First-principles data

HSE06 on r²SCAN geometries predicts that an O atom (bonded to 1 Ga and 3 Zn; 3.12 Å from the defect) at an O vacancy holding two H (charge 0; as two H on metals; the missing O was bonded to 4 Zn; nearest metals Zn at 1.6 Å, Zn at 2.1 Å, Zn at 2.1 Å, Zn at 2.7 Å and Zn at 3.5 Å) in gallium zinc oxide (amorphous, 1 Ga per 5 Zn) (remark: such values missed their lab check; a learned potential made the glass; includes a lasting rearrangement of the glass) has a ¹⁷O quadrupolar coupling constant C_Q of -2.64 MHz. LAK on r²SCAN geometries gives an O atom (bonded to 1 In and 2 Ga at 1.84 to 2.05 Å) in a-InGaZnO4 obtained at a quenching rate of 3 K ps⁻¹ (defect-free, quenched sample 6) (remark: such values missed their lab check; a learned potential made the glass) a ¹⁷O quadrupolar coupling constant C_Q of 5.08 MHz.